First-principles data

Formula & Space group & System & Method & Remark & Result \\
\hline
tantalum hemicarbide (Ta2C) & #164 & Zn substituting for Ta & optB86b-vdW on r2SCAN geometries & not checked against measurements & Zn impurity formation energy, referenced to bulk Zn and bulk Ta 3.01 eV \\
palladium silicide (Pd2Si) & #189 & Pt substituting for Si, the lowest of the inequivalent sites & r²SCAN & not checked against measurements & Pt impurity formation energy, referenced to bulk Pt and bulk Si 1.75 eV \\